Computed values

r2SCAN meta-GGA run on Ca5Pt [Pnma] finished: ΔH_f = -0.43 eV/atom
r2SCAN meta-GGA run on Na3(NH)(NH2) [Pm] finished: ΔH_f = -0.31 eV/atom
r²SCAN+rVV10 run on CaZrCl6 [P-31c] finished: ΔH_f = -2.40 eV/atom
r²SCAN+U run on NaFe2Mo3O12 [P-1] finished: ΔH_f = -1.92 eV/atom
r²SCAN+rVV10 run on C10H8Br2CuN2 [C2/c] finished: ΔH_f = -0.07 eV/atom
r2SCAN meta-GGA run on CuPdRhSe4 [Imma] finished: ΔH_f = -0.41 eV/atom
r2SCAN meta-GGA run on TiV2Re3 [P4/mmm] finished: ΔH_f = -0.46 eV/atom
r2SCAN meta-GGA run on Y2CuZn16 [R3m] finished: ΔH_f = -0.28 eV/atom
r2SCAN meta-GGA run on Rb2NpF6 [P-31m] finished: ΔH_f = -3.58 eV/atom
r2SCAN meta-GGA run on Sc5Sb3S [P6_3/mcm] finished: ΔH_f = -1.28 eV/atom
r2SCAN meta-GGA run on VNi2B4 [Immm] finished: ΔH_f = -0.48 eV/atom
r²SCAN+rVV10 run on Rb2SiTe3 [C2/m] finished: ΔH_f = -0.79 eV/atom
r²SCAN+rVV10 run on C11H10O5 [P21] finished: ΔH_f = -0.44 eV/atom
r²SCAN+rVV10 run on C5H4ClGeNOS [P21/c] finished: ΔH_f = -0.16 eV/atom
r2SCAN meta-GGA run on MnAlSi [Pnma] finished: ΔH_f = -0.26 eV/atom
r2SCAN meta-GGA run on Ti5NbZn2 [I4/mmm] finished: ΔH_f = -0.08 eV/atom
r2SCAN meta-GGA run on Nb2V2GeSi [P4mm] finished: ΔH_f = -0.60 eV/atom
r2SCAN meta-GGA run on Ca8Zn2Ga [C2/m] finished: ΔH_f = -0.18 eV/atom
r2SCAN meta-GGA run on CaNi2Al3 [Cmcm] finished: ΔH_f = -0.54 eV/atom
r²SCAN+U run on Cu2NiTi3(PO4)6 [P1] finished: ΔH_f = -2.44 eV/atom
r2SCAN meta-GGA run on Pb(SCN)Cl [Pnma] finished: ΔH_f = -0.38 eV/atom
r²SCAN+U run on Cu3(OH)2F4 [P2_1/c] finished: ΔH_f = -1.51 eV/atom
r2SCAN meta-GGA run on CsNaHfF6 [P-31c] finished: ΔH_f = -3.66 eV/atom
r2SCAN meta-GGA run on Ni2FeS4 [Fd-3m] finished: ΔH_f = -0.52 eV/atom
r²SCAN+U run on U2NpO6 [P-3m1] finished: ΔH_f = -3.72 eV/atom
r²SCAN+U+rVV10 run on NiOF3 [P-1] finished: ΔH_f = -1.40 eV/atom
r2SCAN meta-GGA run on PdCu2Zn [I-4m2] finished: ΔH_f = -0.25 eV/atom
r2SCAN meta-GGA run on Rb2AuPuO6 [I4/mmm] finished: ΔH_f = -1.78 eV/atom
r2SCAN meta-GGA run on SrScPt2Zn [I-4m2] finished: ΔH_f = -0.96 eV/atom
r²SCAN+rVV10 run on TlLaHgTe3 [Cmcm] finished: ΔH_f = -0.94 eV/atom
r2SCAN meta-GGA run on BaRhIn4 [Cmcm] finished: ΔH_f = -0.51 eV/atom
r²SCAN+rVV10 run on CdIn2Te3Se [P1] finished: ΔH_f = -0.53 eV/atom